{"compound": "Mg2FeIr2", "space_group": "P4/nmm", "method": "r2SCAN meta-GGA", "magnetization M [μB/atom]": 0.0}
{"compound": "orthorhombic CuKPt", "space_group": "No. 74", "method": "r2SCAN+rVV10", "magnetization M [μB/atom]": 0.0}
{"compound": "hexagonal NPt₂Re₂", "space_group": "No. 194", "method": "r2SCAN meta-GGA", "magnetization M [μB/atom]": 0.0}
{"compound": "ZrTi7N8", "space_group": "Fm-3m", "method": "r2SCAN meta-GGA", "magnetization M [μB/atom]": 0.0}